First-principles data

| formula | space group | theory | remark | result |
|---|---|---|---|---|
| cubic AgBr(100)/tetragonal CuInSe₂(110) heterojunction, lattice match 2 | - | r2SCAN+rVV10 with HSE06 band edges | - | VBO (AgBr − CuInSe₂) -0.563 eV; CBO (AgBr − CuInSe₂) 0.640 eV |
| cubic CoAl(100) on top of tetragonal AgAlTe₂(103), lattice match 2 | - | r2SCAN+rVV10 with HSE06 band edges | this method failed a lab check: a barrier's change between two metals on one substrate | Schottky barrier Φ_n 1.65 eV; Schottky barrier Φ_p 0.317 eV |
| F-43m AlSb(111)A on R-3m Bi2Te2Se(0001), fit 2 | - | r2SCAN+rVV10 with HSE06 band edges | - | VBO (AlSb − Bi₂Te₂Se) 1.02 eV; CBO (AlSb − Bi₂Te₂Se) 2.28 eV |
| a-Y₀.₆Al₀.₄O₁.₅/4H-SiC stack | - | r2SCAN with hybrid band edges | a learned potential made the glass; this method failed a lab check: barrier for electrons | CBO (Y₀.₆Al₀.₄O₁.₅ − 4H-SiC) 0.759 eV |
| InTi on amorphous HfO2 | - | r2SCAN with HSE06 band edges | a learned potential made the glass; doubtful | Schottky barrier Φ_p 4.15 eV |
| cubic NbN(100) grown on monoclinic LaTaO₄(001) | - | r2SCAN+rVV10 | - | minimum atom–atom distance between film and substrate 2.12 angstrom; interface dipole 0.302 eV |
| Zn₂NCl | Pna2₁ | HSE06 | - | hole Fermi surface complexity factor (HSE06) 2.2; HSE06 hole effective mass along the lightest direction 1.00 mₑ; largest principal hole effective mass (HSE06) 6.60 mₑ; min[E_VB1(k) − E_VB2(k)] for the top two valence bands near the VBM (HSE06) 0.01 eV; assured HSE06 complexity factor for holes 2.2; assured valence-band density of states effective mass at the HSE06 level 3.29 mₑ |
| cubic Cr(100) grown on cubic Al(100) | - | r2SCAN+rVV10 | - | work of separation per unit area 3.35 J/m^2; minimum atom–atom distance between film and substrate 2.51 angstrom; contact potential difference -0.531 eV |
| P-6m2 GaSe(0001) on Pnma MoO3(100) | - | r2SCAN+rVV10 with HSE06 band edges | - | VBO (GaSe − MoO₃) 2.89 eV; CBO (GaSe − MoO₃) 1.46 eV |
| cubic LaSn₃(111) on top of rhombohedral InSe(0001) | - | r2SCAN+rVV10 with HSE06 band edges | this method failed a lab check: a barrier's change between two metals on one substrate | Schottky barrier Φ_n -0.344 eV; Schottky barrier Φ_p 1.47 eV |
| F-43m InSb(110) on P212121 GeF2(011) | - | r2SCAN+rVV10 | - | work of separation per unit area 0.203 J/m^2; minimum atom–atom distance between film and substrate 2.32 angstrom; interface dipole -0.0334 eV |
| orthorhombic ZrGe₂(010) grown on tetragonal CaWO₄(001) | - | r2SCAN+rVV10 | this method failed a lab check: work of separation | work of separation per unit area 1.49 J/m^2 |
| junction between In₀.₄₃₇₅Al₀.₅Ga₀.₀₆₂₅Sb and Ga₀.₇₅In₀.₂₅Sb (substrate: In₀.₁₂₅Al₀.₈₇₅Sb(001)) | - | HSE06+SOC | - | CBO (Ga0.75In0.25Sb − In0.4375Al0.5Ga0.0625Sb) -0.551 eV; VBO (In0.4375Al0.5Ga0.0625Sb − Ga0.75In0.25Sb) -0.176 eV; calculated E_g(In₀.₄₃₇₅Al₀.₅Ga₀.₀₆₂₅Sb) 1.05 eV; calculated E_g(Ga0.75In0.25Sb) 0.323 eV |
| Cmcm ZrSi2(010) on P63/mmc AuSn(0001), fit 2 | - | r2SCAN+rVV10 | - | minimum atom–atom distance between film and substrate 2.49 angstrom |
| monoclinic ZrTe₃(101̄) grown on orthorhombic Sb₂S₃(100) | - | r2SCAN+rVV10 | - | minimum atom–atom distance between film and substrate 2.88 angstrom; interface dipole 0.187 eV |
| tetragonal Ca₄Bi₂O(001) grown on tetragonal AuBr(001) | - | r2SCAN+rVV10 | - | work of separation per unit area 0.305 J/m^2; minimum atom–atom distance between film and substrate 3.11 angstrom; interface dipole -0.247 eV |